DFT results

crystal & space group & system & functional & remark & shortest Zn-Se bond length at the Se core [angstrom] & length of the most extended zinc–selenium bond at the selenium core [angstrom] & Se–Se bond distance in the Se core [angstrom] \\
\hline
ZnSe & F-43m & 90° Lomer dislocation, Burgers vector 1/2⟨110⟩, line along ⟨110⟩, glide plane (001), lowest core structure found, dipole array with cores 19 Å apart & DFT (r2SCAN) & not checked against measurements; the crystal between the cell's cores is strongly sheared & 2.33 & 2.67 & 2.47 \\